DFT results

Crystal  System  Theory  Result
first transition state in the aqueous cleavage of the Si-O bond of Si(CH3)(OH)2-OSiH3 (a cluster model of a low-k organosilicate) by F⁻  4 further explicit waters, etchant at 1 mol/L, associative path; at this point: Si-F forms  ωB97M-V/SMD//B3LYP-D4  WBI of the Si–O bond to the leaving group 0.63; partial charge on the central Si from IAO population analysis 1.80 e; IAO charge q(O) of the leaving atom -1.03 e; Si-F Wiberg bond order (forming bond) 0.24
eighth transition state in the aqueous cleavage of the Si-O bond of Si(NH2)2(OH)-OSiH3 (a cluster model of silicon oxynitride) by H3PO4 with H3O⁺  3 further explicit waters, etchant at 1 mol/L, its parts already together, associative path; at this point: Si-O breaks  ωB97M-V/SMD//B3LYP-D4  WBI of the Si–O bond to the leaving group 0.16; partial charge on the central Si from IAO population analysis 1.83 e; IAO charge q(O) of the leaving atom -0.87 e
third saddle point along the reaction coordinate for Si–O cleavage by OH⁻ in water (SiO2 modeled as a SiF3-OSi(OH)3 cluster)  1 further explicit water, etchant at 1 mol/L, associative path; at this point: Si-O breaks and H transfer  ωB97M-V/SMD//B3LYP-D4  WBI of the Si–O bond to the leaving group 0.30; partial charge on the central Si from IAO population analysis 1.96 e; IAO charge q(O) of the leaving atom -0.96 e
first transition state in the aqueous cleavage of the Si-O bond of SiF3-OH by water (helped by H3PO4)  3 further explicit waters, etchant at 1 mol/L, associative path; at this point: Si-O forms  ωB97M-V/SMD//B3LYP-D4  WBI of the Si–O bond to the leaving group 0.78; partial charge on the central Si from IAO population analysis 2.06 e; IAO charge q(O) of the leaving atom -0.90 e; Si-O Wiberg bond order (forming bond) 0.25
the second transition state in the aqueous cleavage of the Si-O bond of Si(OH)3-OSiH3 (a cluster model of SiO2) by H3PO4  4 further explicit waters, etchant at 1 mol/L, associative path; at this point: Si-O breaks and H transfer  ωB97M-V/SMD//B3LYP-D4  WBI of the Si–O bond to the leaving group 0.39; partial charge on the central Si from IAO population analysis 1.88 e; IAO charge q(O) of the leaving atom -0.90 e
second intermediate in the aqueous cleavage of the Si-O bond of Si(OH)3-OSO2OH (a cluster model of SiO2 in sulfuric acid) by H3PO4 with H3O⁺  3 further explicit waters, etchant at 1 mol/L, its parts already together, associative path; at this point: adduct  ωB97M-V/SMD//B3LYP-D4  WBI of the Si–O bond to the leaving group 0.39; partial charge on the central Si from IAO population analysis 1.89 e; IAO charge q(O) of the leaving atom -0.94 e
the first transition state in the aqueous cleavage of the Si-O bond of Si(OH)3-OB(OH)2 (a cluster model of borosilicate glass) by HF with HCl  3 further explicit waters, etchant at 1 mol/L, its parts already together, associative path; at this point: Si-F forms and H transfer  ωB97M-V/SMD//B3LYP-D4  WBI of the Si–O bond to the leaving group 0.67; partial charge on the central Si from IAO population analysis 1.93 e; IAO charge q(O) of the leaving atom -0.87 e; Si-F Wiberg bond order (forming bond) 0.25
the second transition state in the aqueous cleavage of the Si-O bond of Si(OSiH3)3-OSiH3 (a cluster model of SiO2) by H2PO4⁻  3 further explicit waters, etchant at 1 mol/L, associative path; at this point: Si-O breaks and H transfer  ωB97M-V/SMD//B3LYP-D4  WBI of the Si–O bond to the leaving group 0.42; partial charge on the central Si from IAO population analysis 1.85 e; IAO charge q(O) of the leaving atom -0.89 e
the intermediate in the aqueous cleavage of the Si-O bond of Si(OH)3-OPO(OH)2 (a cluster model of phosphosilicate glass) by OH⁻ with N(CH3)4⁺  3 further explicit waters, etchant at 1 mol/L, its parts already together, associative path; at this point: adduct  ωB97M-V/SMD//B3LYP-D4  WBI of the Si–O bond to the leaving group 0.46; partial charge on the central Si from IAO population analysis 1.87 e; IAO charge q(O) of the leaving atom -0.98 e
third transition state in the aqueous cleavage of the Si-O bond of SiF3-OAl(OH)2(H2O) (a cluster model of a silicate of Al) by OH⁻  3 further explicit waters, etchant at 1 mol/L, associative path; at this point: H transfer  ωB97M-V/SMD//B3LYP-D4  WBI of the Si–O bond to the leaving group 0.63; partial charge on the central Si from IAO population analysis 2.00 e; IAO charge q(O) of the leaving atom -0.96 e